Computed values

compound	space group	theory	result
CaMgNi4	F-43m	r2SCAN meta-GGA	ratio of the second-largest to the largest principal plasma energy 1; flat-surface absorptance averaged over the solar spectrum 35 %; visible light transmittance of a film 200 nm thick 0.00 %; plasmonic quality factor −ε_1/ε_2 at 555 nm 0.61; optical reflectivity at a wavelength of 555 nm 62 %; polarization-dependent reflectance difference (555 nm) 0 points
orthorhombic GdAlO3	-	HSE06, on the structure from r²SCAN	ion-clamped dielectric constant 3.93
YMgTl	P63/mmc	r2SCAN meta-GGA	bulk modulus K 57 GPa
Ba2TiOF6	Cc	HSE06 hybrid DFT	formation energy -3.84 eV per atom